First-principles data

| Compound | Space group | System | Method | Work function φ [eV] |
|---|---|---|---|---|
| Pd4AuCd3 | Pmmm | (111) face | r²SCAN | 4.46 |